Computed values

- gaseous TeH(SiMe3), name: hydrido(trimethylsilyl)tellurium: binary-encounter-Bethe (BEB) theory on G0W0 levels//ωB97X-D3(BJ) (remark: not checked against measurements) energy of the electron-impact ionisation cross-section maximum 61 eV
- gaseous SnMe3(NH2), name: amidotrimethyltin: binary-encounter-Bethe (BEB) theory on G0W0 levels//ωB97X-D3(BJ) (remark: not checked against measurements) energy of the electron-impact ionisation cross-section maximum 68 eV
- gaseous BH, name: boron monohydride: binary-encounter-Bethe (BEB) theory on G0W0 levels//ωB97X-D3(BJ) (remark: not checked against measurements) energy of the electron-impact ionisation cross-section maximum 58 eV
- gaseous SnMeI, name: iodo(methyl)tin: binary-encounter-Bethe (BEB) theory on G0W0 levels//ωB97X-D3(BJ) (remark: not checked against measurements) energy of the electron-impact ionisation cross-section maximum 54 eV